rev-vdW-DF2//PBE0-D3(BJ) predicts that the gas-phase reaction MoOF2 → MoF2 + O (remark: not checked against measurements) has a ΔH_298K of reaction of 731.0 kJ/mol.

r²SCAN+rVV10 predicts that Y-doped wurtzite Al₀.₇₅Sc₀.₂₅N with Y on 16.7% of cation sites ((0001) film, biaxial strain ε = +2%, one Al₂₈Sc₁₂Y₈N₄₈ quasirandom cell, no domain walls) (remark: not checked against measurements) has an elastic tensor component C11 of 251 GPa, an elastic tensor component C12 of 134 GPa, an elastic tensor component C13 of 124 GPa, an elastic tensor component C33 of 168 GPa and an elastic tensor component C44 of 104 GPa.

RPBE//rev-vdW-DF2 predicts that the reaction C2H2* → 2 CH* on Ir(111) precovered with 7.8 CH per nm² (1.03 nm² cell) (remark: the barrier may be too high, as the path starts above the reactants' lowest state; the clean surface's value is doubtful) has a transition-state energy relative to that on the clean surface, both referenced to the gas phase of 1.50 eV.

DFT-LDA predicts that polar o-ZrO₂ with 3.12% of the cations replaced by Zn and 1.56% of the O sites left vacant as compensation (stress-free, single Zr₃₁ZnO₆₃ special quasirandom structure, collective polarization reversal through the Pbcm intermediate with oxygen crossing the cation planes) (remark: the same calculation in r2SCAN+rVV10 missed its lab check; real films switch at far lower fields) has a forward-switching intrinsic Ec, from the steepest gradient of the energy–polarization path of 14.1 MV/cm and an intrinsic coercive field from the maximum slope of the switching path, backward of 14.1 MV/cm.